First-principles data

compound & symmetry & case & method & remark & result \\
\hline
ordered Mg0.5Zn0.5O & I-42d & (001) plane strained biaxially by +0.75% & LAK & - & hole effective mass m_h* harmonically averaged over directions 1.168 m0 \\
Au3Ag & Pmm2 & - & GGA-PBEsol & - & formation energy from the elements -0.03 eV per atom \\
C2P2O6S2 & C2/c & under 6 GPa & rVV10 & doubtful & conduction-band effective mass 1.08 m0 \\
InAl5P3Sb3 & P3m1 & biaxially strained by +1.6% in the (0001) plane, cell otherwise fixed & PET-OMat-S (machine-learned potential) & - & E_strain 5.240 meV per atom; direction-averaged in-plane stress σ_ip (positive for tension) 1.952 GPa \\
ordered ScTiP0.5Sb0.5 & I4mm & - & GGA-PBEsol & - & computed bandgap 0.00 eV \\
Li2SiS2Se & Imm2 & - & PET-OMAD-S (machine-learned potential) & - & VRH shear modulus G 14.30 GPa; VRH Young's modulus 38.02 GPa; ν (Hill average) 0.330; longitudinal sound speed in the polycrystalline material 4.700 km/s; S-wave velocity of the polycrystalline material 2.370 km/s; Debye temperature from elastic constants 290.9 K \\
ordered Ge0.875Si0.125 & P-4m2 & (001) plane strained biaxially by -2.4% & Tersoff (force field) & - & volume per atom 21.6 Å³ per atom \\
PdSnTeSe3 & P21 & -2% uniaxial strain along [010] & HSE & - & computed bandgap 0.63 eV \\
C4O6 & P21/c & - & r2SCAN+D3(BJ) & - & conduction-band effective mass 0.75 m0 \\
HgGaCl4 & P-1 & under uniaxial strain of -2.4% in the [100] direction & r2SCAN+D3(BJ) & - & E_strain 1.139 meV per atom; tension-positive uniaxial stress -0.466 GPa \\
ordered LaInSe0.5S2.5 & Cm & at the lattice parameters of Y2In2SeS5 & B1WC & - & computed lowest direct band-gap energy E_dir 1.686 eV \\
ScPt3Ge & P4mm & - & GGA-PBEsol & - & volume per atom 17.8 Å³ per atom \\